Computed values

[r²SCAN] β-silicon nitride, Cd_Si defect, charge -2: on-site force constant of Cd along the softest direction = 14.6 eV/Å², on-site force constant of Cd along the intermediate principal axis = 17.2 eV/Å², on-site force constant of Cd along the stiffest direction = 22.0 eV/Å²